First-principles data

r2SCAN+rVV10 with HSE06 band edges run on Pm-3m Pd3Sn(100) on P-42m AgIn5Se8(001) (remark: this method failed a lab check: a barrier's change between two metals on one substrate) finished: electron barrier = 0.450 eV, hole barrier = 0.731 eV
r2SCAN+rVV10 with HSE06 band edges run on tetragonal Cs2HgO2(001) with a cubic HfN(100) overlayer, coincidence cell 2 (remark: this method failed a lab check: a barrier's change between two metals on one substrate) finished: electron barrier = 1.57 eV, hole barrier = 1.84 eV
r2SCAN+rVV10 with HSE06 band edges run on Pm-3n Nb3Pt(110) on R-3m LaSb5O12(10-14) (remark: this method failed a lab check: a barrier's change between two metals on one substrate) finished: electron barrier = 1.44 eV, hole barrier = 3.26 eV
r2SCAN run on NiNaSbO4 in Imma (remark: the crystal is unstable) finished: energy given off on taking up solid Al = 5.54 eV per Al atom
r2SCAN+rVV10 with HSE06 band edges run on tetragonal HfO2(101)/cubic SrF2(111) interface finished: valence offset (film less substrate) = 2.52 eV, conduction offset (film less substrate) = -0.244 eV
HSE06 with spin-orbit coupling where it matters, at 300 K run on Ca5As4P4 in C2/m finished: density-of-states mass of the holes in HSE06 = 1.32 mₑ
r2SCAN+rVV10 with HSE06 band edges run on double perovskite Ca3WO6(010)/cubic Si(100) interface, coincidence cell 4 finished: valence offset (film less substrate) = -4.05 eV, conduction offset (film less substrate) = -0.542 eV
r2SCAN+rVV10 run on R-3m NaTlO2(10-14) on R3m BaTiO3(11-20) finished: work of separation = 0.871 J/m², shortest distance across = 1.77 Å, interface dipole = -1.39 eV